{"compound": "Sr4PSbI2", "space_group": "P2/m", "system": "Sn substituting for Sb, 1 in 4", "method": "r2SCAN+D3(BJ)-ATM", "total spin magnetic moment of the cell [μB]": 1, "highest spin moment of any atom [μB]": 0.397}
{"compound": "HgPb2S3", "space_group": "C2/m, no. 12", "system": "(010) face, 14.8-Å-thick slab", "method": "PET-OMat-S (machine-learned potential)", "surface energy γ [J m-2]": 0.14}